According to r2SCAN, harmonic, NiH (space group Fm-3m) (element: H) has a single-axis r.m.s. atomic displacement √⟨u²⟩ of H at T = 298 K (r2SCAN meta-GGA) of 0.167 angstrom.